Computed values

Calculations on the isolated neutral Ru–Pb diatomic system (zero of energy at infinitely separated atoms, lowest electronic state obtained) with scalar-relativistic PBE0 (remark: not checked against measurements) yield an interaction energy ΔE_int at 0.9 Å of 472.3 eV and an interaction energy ΔE_int at 1 Å of 299.9 eV.

With scalar-relativistic ωB97M-V, we obtain for the isolated neutral Si–Hf diatomic system (zero of energy at infinitely separated atoms, lowest electronic state obtained) (remark: not checked against measurements; lacks spin-orbit coupling, which matters here) an interaction energy ΔE_int at 1.5 Å of 12.07 eV, an interaction energy ΔE_int at 1.6 Å of 7.173 eV, an interaction energy ΔE_int at 1.8 Å of 1.380 eV, an interaction energy ΔE_int at 2 Å of -1.353 eV and an interaction energy ΔE_int at 2.2 Å of -2.293 eV.

With scalar-relativistic Hartree-Fock, we obtain for an isolated pair of neutral Fe and Tc atoms (lowest electronic state found, relative to the separate atoms) (remark: not checked against measurements) an interaction energy ΔE_int at 0.25 Å of 11334.7 eV, an interaction energy ΔE_int at 0.3 Å of 7327.2 eV, an interaction energy ΔE_int at 0.35 Å of 4904.8 eV, an interaction energy ΔE_int at 0.4 Å of 3420.5 eV, an interaction energy ΔE_int at 0.45 Å of 2442.4 eV and an interaction energy ΔE_int at 0.5 Å of 1787.8 eV.

With scalar-relativistic CCSD(T), we obtain for an isolated system of two neutral cadmium atoms (zero of energy at infinitely separated atoms, lowest electronic state obtained) (remark: not checked against measurements) an interaction energy ΔE_int at 3 Å of 0.084 eV.